Simulation summary

a-MgSiO₃, reaction Mg-O + H2 → Mg-H + H-O of one molecule with one Mg-O bond, at one 1.99 Å bond picked as typical, with the attacked Mg bonded to 5 O, and the leaving O to 1 Si and 2 Mg at angles of 121° and 145° to the bond by transition-state theory on r2SCAN+rVV10 (remark: not checked against measurements; a learned potential made the glass; other bonds change too; the attacked bond doesn't fully break; a higher saddle may lie on the way; no tunnelling or back reaction) => log10 of the frequency factor in s⁻¹ at 25 °C, zero-point term included 12.4, log10 of the frequency factor in s⁻¹ at 400 °C, zero-point term included 12.5, log10 of the frequency factor in s⁻¹ at 900 °C, zero-point term included 12.4
a-GeO₂, reaction Ge-O + HBr → Ge-Br + H-O of one molecule with one Ge-O bond, at one 1.74 Å bond picked as typical, with the attacked Ge bonded to 4 O, and the leaving O to 2 Ge at an angle of 127° to the bond by transition-state theory on r2SCAN+rVV10 (remark: not checked against measurements; a learned potential made the glass; rough, as the saddle's unstable mode wasn't resolved; the attacked bond doesn't fully break; a higher saddle may lie on the way; no tunnelling or back reaction) => log10 of the frequency factor in s⁻¹ at 900 °C, zero-point term included 10.2
amorphous organosilica (SiCOH) with a quarter of its siloxane linkages replaced by Si-CH₂-Si (represented by Si₃₂C₁₆O₄₈H₃₂), reaction Si-C + HBr → Si-Br + H-C of one molecule with one Si-C bond, at one 1.87 Å bond picked for a low transition state, with the attacked Si bonded to 2 O and 2 C, and the leaving C to 2 H and 2 Si at angles of 108°, 108° and 120° to the bond by transition-state theory on r2SCAN+rVV10 (remark: not checked against measurements; the glass is a bond-switching model; rough, as the saddle's unstable mode wasn't resolved; no tunnelling or back reaction) => log10 of the frequency factor in s⁻¹ at 900 °C, zero-point term included 12.7